Computed values

H-terminated Si(110) (one H per top Si atom) with 4.8 HF per nm² adsorbed, lateral cell area of 1.25 nm² by r²SCAN+rVV10 (remark: a rebuilt layer, which a real surface needn't reach) → pre-modification mean Bader charge, lifted surface Si bonded to 3 added F 0.67 e, average Bader atomic charge after the modification, for lifted surface Si bonded to 3 of the added F 2.13 e, average length of the intact Si–Si back bonds before surface modification, for a lifted surface Si that binds 3 added F 2.344 angstrom, ⟨d_Si–Si⟩ of intact back bonds on the modified surface (lifted surface Si bearing 3 added F) 2.330 angstrom
monoclinic HfO2(-111) bearing 2.3 terminal and 2.3 bridging OH groups per nm², after uptake of 6.1 HF per nm², lateral cell area of 1.31 nm² by r²SCAN+rVV10 (remark: a rebuilt layer, which a real surface needn't reach) → pre-modification mean Bader charge, lifted surface O bonded to 1 added H -1.25 e, average Bader atomic charge after the modification, for lifted surface O bonded to 1 of the added H -1.20 e
hydroxylated wurtzite ZnO(0001), with 5.6 bridging OH per nm², after replacing 3.7 OH per nm² by Cl, 1.08 nm² cell by r²SCAN+rVV10 (remark: the polar slab has an unscreened field) → mean net atomic charge (Bader) before modification, surface Zn that gains 1 added Cl neighbors 1.30 e, mean Bader charge of surface Zn bonded to 1 added Cl, after modification 1.28 e, ⟨d(Zn–O)⟩ of the intact back bonds before modification for surface Zn bonded to 1 of the added Cl atoms 1.980 angstrom, mean bond distance from surface Zn carrying 1 added Cl to its back-bonded O neighbours, intact bonds, after modification 1.979 angstrom
otherwise clean (10-10) surface of β-Si3N4 at an adsorbed HF coverage of 2.3 nm⁻², lateral cell area of 1.32 nm² by r²SCAN+rVV10 (remark: a rebuilt layer, which a real surface needn't reach) → mean net atomic charge (Bader) before modification, surface Si that gains 1 added F neighbors 3.12 e, mean Bader charge of surface Si bonded to 1 added F, after modification 3.27 e, ⟨d(Si–N)⟩ of the intact back bonds before modification for surface Si bonded to 1 of the added F atoms 1.644 angstrom, mean bond distance from surface Si carrying 1 added F to its back-bonded N neighbours, intact bonds, after modification 1.716 angstrom
a rearranged form of amorphous Al2O3 with OH, after adsorbing 7.2 HF per nm², 1.11 nm² cell by r²SCAN+rVV10 (remark: a rebuilt layer, which a real surface needn't reach; one patch of a glass that a learned potential made) → mean net atomic charge (Bader) before modification, surface Al that gains 1 added F neighbors 2.58 e, mean Bader charge of surface Al bonded to 1 added F, after modification 2.60 e, ⟨d(Al–O)⟩ of the intact back bonds before modification for surface Al bonded to 1 of the added F atoms 1.816 angstrom, mean bond distance from surface Al carrying 1 added F to its back-bonded O neighbours, intact bonds, after modification 1.809 angstrom
hydroxylated anatase TiO2(001) at 4.7 terminal OH per 100 Å² after adsorbing 0.8 HCl per 100 Å², lateral cell area of 1.28 nm² by r²SCAN+rVV10 (remark: a rebuilt layer, which a real surface needn't reach) → mean net atomic charge (Bader) before modification, surface Ti that gains 1 added Cl neighbors 2.31 e, mean Bader charge of surface Ti bonded to 1 added Cl, after modification 2.28 e, ⟨d(Ti–O)⟩ of the intact back bonds before modification for surface Ti bonded to 1 of the added Cl atoms 1.977 angstrom, mean bond distance from surface Ti carrying 1 added Cl to its back-bonded O neighbours, intact bonds, after modification 1.968 angstrom
4H-SiC(0001), with one H on each top Si atom, after adsorbing 4.1 HF per nm², lateral cell area of 0.98 nm² by r²SCAN+rVV10 (remark: a rebuilt layer, which a real surface needn't reach; on the hexagonally stacked one of this polytype's two terraces) → pre-modification mean Bader charge, lifted surface C bonded to 1 added H -2.89 e, average Bader atomic charge after the modification, for lifted surface C bonded to 1 of the added H -1.54 e, average length of the intact C–Si back bonds before surface modification (lifted surface C bonded to 1 added H) 1.879 angstrom, ⟨d(C–Si)⟩ after modification (unbroken back bonds, lifted surface C bound to 1 added H) 1.862 angstrom
initially adsorbate-free monoclinic ZrO2(-111) after uptake of 1.5 HF per nm², lateral cell area of 1.33 nm² by r²SCAN+rVV10 → mean net atomic charge (Bader) before modification, surface Zr that gains 1 added F neighbors 2.65 e, mean Bader charge of surface Zr bonded to 1 added F, after modification 2.70 e, ⟨d(Zr–O)⟩ of the intact back bonds before modification for surface Zr bonded to 1 of the added F atoms 2.115 angstrom, mean bond distance from surface Zr carrying 1 added F to its back-bonded O neighbours, intact bonds, after modification 2.180 angstrom
initially bare Ag(111), after adsorbing 1.2 I per nm², 0.86 nm² cell by r²SCAN+rVV10 → mean net atomic charge (Bader) before modification, surface Ag that gains 1 added I neighbors -0.02 e, mean Bader charge of surface Ag bonded to 1 added I, after modification 0.06 e, mean interatomic distance, prior to modification, along the Ag–Ag back bonds that stay intact, for surface Ag binding 1 added I 2.881 angstrom, mean d(Ag–Ag) of intact back bonds, post-modification, surface Ag with 1 added I 2.901 angstrom
Si0.5Ge0.5(100)-(2×1), with one H on each dimer atom, after adsorbing 3.3 HF per nm², lateral cell area of 1.23 nm² by r²SCAN+rVV10 (remark: a rebuilt layer, which a real surface needn't reach; one random arrangement of the alloy) → pre-modification mean Bader charge, lifted surface Si bonded to 3 added F 0.76 e, average Bader atomic charge after the modification, for lifted surface Si bonded to 3 of the added F 2.55 e
O-adsorbed Al(110) (θ = 8.9 O/nm², initially adsorbate-free surface), lateral cell area of 0.90 nm² by r²SCAN+rVV10 (remark: a rebuilt layer, which a real surface needn't reach) → mean net atomic charge (Bader) before modification, surface Al that gains 1 added O neighbors -0.03 e, mean Bader charge of surface Al bonded to 1 added O, after modification 0.66 e, mean interatomic distance, prior to modification, along the Al–Al back bonds that stay intact, for surface Al binding 1 added O 2.802 angstrom, mean d(Al–Al) of intact back bonds, post-modification, surface Al with 1 added O 2.854 angstrom
TiN(100) slab, initially bare, with F surface coverage of 5.6 atoms per square nanometre, lateral cell area of 0.71 nm² by r²SCAN+rVV10 → mean net atomic charge (Bader) before modification, surface Ti that gains 1 added F neighbors 1.84 e, mean Bader charge of surface Ti bonded to 1 added F, after modification 2.10 e, ⟨d(Ti–N)⟩ of the intact back bonds before modification for surface Ti bonded to 1 of the added F atoms 2.092 angstrom, mean bond distance from surface Ti carrying 1 added F to its back-bonded N neighbours, intact bonds, after modification 2.165 angstrom
AlN(10-10), with one F on each top Al and one H on each top N, after adsorbing 2.2 HF per nm², 0.93 nm² cell by r²SCAN+rVV10 (remark: a rebuilt layer, which a real surface needn't reach) → mean net atomic charge (Bader) before modification, surface Al that gains 1 added F neighbors 2.51 e, mean Bader charge of surface Al bonded to 1 added F, after modification 2.53 e, ⟨d(Al–N)⟩ of the intact back bonds before modification for surface Al bonded to 1 of the added F atoms 1.882 angstrom, mean bond distance from surface Al carrying 1 added F to its back-bonded N neighbours, intact bonds, after modification 1.857 angstrom
NiAl(110) slab, initially bare, with H surface coverage of 1.1 atoms per square nanometre, lateral cell area of 0.92 nm² by r²SCAN+rVV10 → mean net atomic charge (Bader) before modification, surface Al that gains 1 added H neighbors 1.51 e, mean Bader charge of surface Al bonded to 1 added H, after modification 1.69 e, ⟨d(Al–Ni)⟩ of the intact back bonds before modification for surface Al bonded to 1 of the added H atoms 2.508 angstrom, mean bond distance from surface Al carrying 1 added H to its back-bonded Ni neighbours, intact bonds, after modification 2.488 angstrom
initially bare InP(110), after adsorbing 4.1 H per nm², 1.47 nm² cell by r²SCAN+rVV10 → mean net atomic charge (Bader) before modification, surface P that gains 1 added H neighbors -0.82 e, mean Bader charge of surface P bonded to 1 added H, after modification -0.17 e, ⟨d(P–In)⟩ of the intact back bonds before modification for surface P bonded to 1 of the added H atoms 2.528 angstrom, mean bond distance from surface P carrying 1 added H to its back-bonded In neighbours, intact bonds, after modification 2.565 angstrom
rearranged bare β-Ga2O3(010) after 2-for-1 replacement of oxygen by chlorine (7.3 O replaced per nm²), lateral cell area of 1.37 nm² by r²SCAN+rVV10 (remark: a rebuilt layer, which a real surface needn't reach) → pre-modification mean Bader charge, lifted surface Ga bonded to 4 added Cl 1.92 e, average Bader atomic charge after the modification, for lifted surface Ga bonded to 4 of the added Cl 1.65 e